Calculated properties

Calculations on La7HgBr12 (space group R-3) with r2SCAN+rVV10 shifted to the HSE06 gap yield an ordinary refractive index at 589 nm of 1.77 and a refractive index nc at 589 nm of 1.50.